First-principles data

At the r2SCAN+SOC level, a neutral Ge-on-As antisite defect (5-fold site) in Sr2Cu4GeAs3 (P-4m2) (30 atoms per supercell) shows an electronic density of states near the Fermi level (within about 0.4 eV) of 0.315 states/eV per atom.
According to r2SCAN, N substituting for S (site 2 of 3) in a sheet of Sn5S6Se4 (1 in 12) has a length of lattice vector a of 3.730 angstrom, a b of 32.13 angstrom, a vertical distance between the top and bottom atoms of 3.376 angstrom, an average nearest-neighbor distance at the 3-coordinate dopant site of 2.205 angstrom and a relative variation of the area per atom of -0.910 %.
At the vdW-DF2 level, a neutral Sc-on-Au antisite (site 1 of 2) in ScAuO3 (Cmmm) (30-atom cell, from the pure elements) (remark: doubtful: it includes the strain energy of another functional's geometry) shows a defect formation energy of -9.46 eV.
According to MACE-MPA-0 (machine-learned potential), Y3Pt2AuZn3 (P-62m) has an elastic tensor component C44 of 44.50 GPa, a Voigt-Reuss-Hill Poisson ratio ν_VRH of 0.333, a polycrystalline longitudinal elastic wave velocity v_l of 3.713 km s⁻¹, a polycrystalline transverse sound velocity of 1.857 km s⁻¹ and a Debye temperature derived from elastic moduli of 226.9 K.
According to optB88-vdW, Hf2Pd2Au(1 1 0) (Cmcm) (film 9.3 angstroms in thickness) has a vacuum work function of 3.61 eV.
According to HISS, a nanosheet of MoO2Cl2 (Cc) (1-layer-thick film) has a computed lowest direct bandgap of 3.822 eV.
At the r2SCAN+rVV10 level, beta-TiCu4(0 0 1) (film 12.8 angstroms in thickness) shows a vacuum work function of 4.88 eV.
At the PBEsol level, a (100) surface slab of TaIr2Ga (thickness ≈ 8 Å, indexed as {110} in the underlying tetragonal cell, In substituted for the outermost Ga) shows a vacuum work function of 4.73 eV.
At the PBEsol level, a neutral Sn-on-Se antisite (site 2 of 2) in a sheet of Sn3S2Se4 (27-atom cell) shows a vertical distance between the top and bottom atoms of 4.062 angstrom, an average outward movement of the atoms coordinating the defect site of 0.122 angstrom and a max. displacement of host atoms of 0.725 angstrom.
At the HSE06 level, a neutral Al-on-Rh antisite defect in Ca2RhAl3 (P63/mmc) (36 atoms per supercell) shows an electronic density of states near the Fermi level (within about 0.4 eV) of 0.366 states/eV per atom.
At the r2SCAN level, Sc6Zn5Sn(0 1 0) (Cmmm) (film 14.2 angstroms in thickness) shows a nearest-neighbor distance averaged over all atoms of 2.869 angstrom, a slab thickness between the outermost nuclei of 12.11 angstrom and a shortest interatomic distance of 2.835 angstrom.
At the PBEsol level, CuZn2Al (I4/mmm) shows a ΔH_f of -0.04 eV atom⁻¹.